Within HSE06, a (001)-oriented ScFe$_4$Si$_2$ surface [P4$_2$/mnm] (t$_{film}$ = 7.4 Å) is found to have a net magnetic moment μ of 1.6 μ_B/atom.

Within r2SCAN, a (100)-oriented Pt$_2$PdNi$_6$ surface [P4$_2$/mnm] (t$_{film}$ = 7.7 Å) is found to have a surface energy σ of 2.3 J/m².

Within PBEsol, S substituting for O in Ba2ScZrO6 [Fm-3m] (1 in 18) is found to have a mean density of states in a window of roughly ±0.4 eV centred on E$_F$ of 0.646 states/eV per atom.

Within BEEF-vdW, TlAsSe3 [P21] is found to have an effective mass of electrons of 0.25 m0.

BiInRb2I6 [Fm-3m] was studied in PBEsol, where its formation energy equals -1.0 eV atom⁻¹.

Within Hartree-Fock, a substitutional Sr impurity at the K site in K$_4$AuCuAs$_2$ [C2/m] (1/16 substitution) is found to have a maximum atom-resolved spin moment of 0.036 μ_B.

Within r2SCAN, Ti4Pt2SiGe3 [Amm2] is found to have a calculated E$_g$ of 0.0 eV.

A substitutional As impurity at the S site (next to 3 Zr) in a sheet of ordered Hf$_{0.25}$Zr$_{0.75}$S$_2$ (1/24 substitution) was studied in r2SCAN, where its lattice parameter a equals 7.344 angstrom, its vertical distance between the top and bottom atoms equals 3.115 angstrom, its mean dopant–neighbour distance over the 3 closest atoms equals 2.698 angstrom and its per-atom area change ΔA/A$_0$ equals -0.322 %.